Computed values

NbVC (P3m1, No. 156)
functional: MACE-MPA-0 (machine-learned potential)
mean atomic volume: 12.6 Å³ per atom

Mg₄GeSiO₈ (F4̄3m, No. 216)
functional: rigid-ion Morse (force field)
mean atomic volume: 10.0 Å³ per atom